Calculated properties

## In-Zn-O in the amorphous phase (In:Zn at. ratio 1:2), Zn atom (bonded to 4 O at 1.94 to 2.00 Å), pristine structure from quench run 7
r²SCAN with semicore states results
remark: such values missed their lab check; a learned potential made the glass; the sign means little, as η is near 1
C_Q(⁶⁷Zn): -18.1 MHz